EAM (force field) run on Ag2 Al2 Cu1 (space group Immm, no. 71) (remark: doubtful: it relaxed to a cell whose proportions differ from the given one's by over 8%) finished: bulk modulus = 120 GPa
PBE run on (100)-oriented Cd1 Mn1 S2 surface (space group Pmn2₁, no. 31), 6.1 Å thick finished: electron affinity = 4.25 eV
PBE run on C1 Hf4 N3 (space group C2/m, no. 12) finished: density of states within about 0.2 eV of the Fermi level = 0.270 states/eV per atom
PBE0@PBE run on Ge1 N8 Si5 (space group Pm, no. 6), S replacing N (S_N) (site 3 of 8), 1-in-16 replacement finished: calculated gap between filled and empty levels = 2.273 eV, net spin moment of the cell = 1 μB, largest spin moment on one atom = 0.116 μB